Simulation summary

We ran DFT (r2SCAN) on Pd5Si2 (C2/c) (under 2 GPa) and found that its first-shell Si bond distance (max.) is 2.692 Å and its volume change is -1.182 %. When Ni3CoSn3 (Cm) is calculated with DFT (LDA), the total magnetic moment per atom is 0.2 Bohr magnetons per atom. We ran DFT-PBEsol on Ag8Ga (I4/mmm) (constrained to the Ag8Pb lattice) (remark: doubtful) and found that its N(E) within ~0.2 eV of EF is 0.328 states/eV per atom. When B19 MoRh (under uniaxial strain of +2.4% in the [100] direction) is calculated with WC, the N(E) within ~0.2 eV of EF is 0.788 states/eV per atom and the mean Fermi velocity ⟨vF⟩ is 5.168 10⁵ m/s. We ran r2SCAN+rVV10 on Mo3VSe4Te4 (Pm) (-4.5% axial strain along [010] at fixed cross-section) and found that its calculated band-gap energy is 0.0 eV. When Ca4Sn2S3O5 (Pm) ((001) in-plane biaxial strain of -0.5%) is calculated with PBE0-1/3, the calculated minimum direct energy gap is 3.214 eV. We ran DFT-PBEsol on Ba4SnCl10 (I4/m) and found that its hole eff. mass (directional harmonic avg.) is 2.170 m_0. When MgTlAlTe4 (I-4) (constrained to the MgInAlTe4 lattice) is calculated with DFT-PBEsol, the G_VRH is 14.66 GPa, the aggregate Young's modulus Y (VRH) is 37.47 GPa, the second-order elastic constant C11 is 39.26 GPa, the second-order elastic constant C12 is 21.99 GPa and the second-order elastic constant C13 is 22.43 GPa. When W2MoS4Te2 (Cm) (+2% uniaxial strain along [010]) is calculated with rev-vdW-DF2, the cell volume per atom is 21 Å³ per atom. We ran vdW-DF3-opt1 on Zr2WTi2C5 (R-3m) and found that its N(E) within ~0.4 eV of EF is 0.263 states/eV per atom. We ran PBEsol+SOC on Hf2TaSi2 (P4/mbm) and found that its N(E) within ~0.2 eV of EF is 0.412 states/eV per atom. We ran r2SCAN+D4 on C7H7FO4 (P-1) (remark: doubtful: it includes the strain energy of another functional's geometry) and found that its ΔEf is -0.6 eV/atom. We ran DFT (r2SCAN) on delafossite AgScO2 (R-3m) and found that its average electron effective mass is 0.60 m_0. We ran PET-MAD-S 1.6 (machine-learned potential) on ScZnBi (I4/mmm) and found that its second-order elastic constant C44 is 37.19 GPa, its isotropic Poisson ratio (VRH) is 0.247, its polycrystalline P-wave velocity is 3.744 km s⁻¹, its vt (polycrystal) is 2.171 km s⁻¹ and its θD^el is 251.9 K. We ran DFT-PBEsol on NiO2F (C2221) and found that its lattice parameter a is 5.230 Å, its unit-cell parameter b is 6.115 Å, its lattice constant c is 4.682 Å, its density is 4.866 g/cm^3 and its mean NN distance is 1.596 Å. When Cr2MoSe4Te2 (P3m1) (at 3 GPa) is calculated with r2SCAN+rVV10 (remark: not the ground state; doubtful), the lattice parameter a is 3.279 Å, the lattice constant c is 19.68 Å, the density is 6.987 g/cm^3, the mean NN distance is 2.512 Å, the minimum distance from Se to its nearest neighbors is 2.428 Å and the first-shell Se bond distance (max.) is 2.429 Å.